| Crystal | Space group | Theory | Mean atomic volume [A^3/atom] |
|---|---|---|---|
| Ni8Zn | I4/mmm | r²SCAN | 10.7 |
| sodium lanthanum disulfide | R-3m | r2SCAN+rVV10 | 25.1 |